Hf2Sn2S3Se5 in P3m1, neutral native hafnium interstitial, 36-atom supercell, referenced to the pure elements; rVV10; defect formation enthalpy ΔH_f: -2.77 eV
Pt2S2SeTe in Cm, neutral sulfur-on-platinum antisite defect (next to 3 S, 1 Se and 2 Te), 36-atom supercell, referenced to the pure elements; vdW-DF2 (remark: doubtful: it includes the strain energy of another functional's geometry); defect formation enthalpy ΔH_f: 1.45 eV
Hf2WIrO8 in Cmm2, neutral tungsten-on-hafnium antisite defect (site 1 of 2), 24-atom supercell, referenced to the pure elements; PET-MAD-S 1.6 (machine-learned potential); defect formation enthalpy ΔH_f: 5.78 eV
InGa4AlSb6 in Pm, neutral vacancy on the gallium sublattice (site 2 of 4), 24-atom supercell, referenced to the pure elements; HSE (remark: doubtful: it includes the strain energy of another functional's geometry); defect formation enthalpy ΔH_f: 2.98 eV
YMn2Al2C in P4/mmm, neutral Mn-on-Al antisite, 24-atom cell, from the pure elements; GGA-PBEsol; defect formation enthalpy ΔH_f: 1.47 eV
MnCu3Te4 in P-43m, neutral vacancy on the copper sublattice, 32-atom supercell, referenced to the pure elements; PET-OMat-S (machine-learned potential); defect formation enthalpy ΔH_f: 0.59 eV
B-tantalum pentoxide in C2/c, neutral native oxygen interstitial, Ta-rich limit, 28-atom supercell; PET-OMat-S (machine-learned potential); defect formation enthalpy ΔH_f: 5.82 eV
Sr3Ta4O12 in Im-3, neutral native oxygen interstitial, 38-atom supercell, referenced to the pure elements; GGA-PBEsol; defect formation enthalpy ΔH_f: -2.10 eV